Calculated properties

compound & symmetry & method & distance from ruthenium to the closest atom in its first coordination shell [Å] & maximum first-shell bond length around ruthenium [Å] \\
\hline
RuO4 & C2/c & r2SCAN+D3(BJ) & 1.688 & 1.689 \\
Ru2Rh & C2/c & DFT (r2SCAN) & 2.647 & 2.711 \\
Ta4Ru2N3 & C2/m & DFT (r2SCAN) & 2.172 & 2.217 \\